hexagonal diamond tin by DFT-LDA (remark: without LO-TO splitting) => top optical phonon 196 cm⁻¹ [observed: Sn (β-Sn, I41/amd): highest zone-centre phonon 126.6 cm⁻¹ (Γ5 mode, zero-pressure value of fit to pressure data, Raman spectroscopy)]
tetragonal ZnAl2 (space group I4/mmm), at 4 GPa by GGA-PBE => density of states within about 0.2 eV of the Fermi level 0.354 states/eV per atom, mean Fermi velocity 13.02 10⁵ m/s
HfSSe (space group R3m), +1% uniaxial strain along [1-100] by GGA-PBE => hole mass (harmonic mean over directions) 0.344 m_e, energy relative to the unstrained cell 0.385 meV/atom, uniaxial stress, positive in tension 0.690 GPa
tetragonal ordered ZnS0.5Te0.5 (space group P-4m2), -1.5% biaxial strain in the (110) plane by GGA-PBE => volume 24 Å³ per atom
In3Al2GaN3As3 (space group Cm) by PET-MAD-S 1.6 (machine-learned potential) => elastic Debye temperature 353.6 K
FePtNi2 (space group P-3m1) by GGA-PBE => volume 13 Å³ per atom
FeVS2Se2 (space group P-6m2) by r²SCAN+rVV10 (remark: doubtful: it includes the strain energy of another functional's geometry) => energy of formation -0.6 eV per atom
trigonal WSiC2 (space group P3m1) by GGA-PBEsol => volume 11 Å³ per atom